DFT results

Within r2SCAN-D4//ωB97X-D3(BJ), the gas-phase dissociative electron attachment e⁻ + MoCl4(thf)2 → MoCl3(thf)2⁻ + Cl (thf: tetrahydrofuran) (remark: not checked against measurements) is found to have a thermodynamic energy threshold E_thr at 0 K of 1.84 eV.